Computed values

Within transition-state theory on optB88-vdW//r²SCAN+rVV10 (no better than guessing on published processes), the initial uptake of MoO2Cl2 with no inhibitor on bare Mo(110) versus bare amorphous HfO2 (precursor at 10 Pa) (remark: r2SCAN+rVV10 missed its lab check on sticking probabilities; first steps on ideal surfaces, not a film's selectivity; one patch of a glass that a learned potential made; the limits are for a further step that takes 1 s or no time; this approach missed its lab check on selectivity; uptake on Mo(110) may be too high; uptake on bare HfO2 may be too high) is found to have a lower limit of log10 of the uptake rate on Mo(110) over that on bare HfO2 (550 °C) of 0.0 and a upper limit of log10 of the uptake rate on Mo(110) over that on bare HfO2 (550 °C) of 2.2.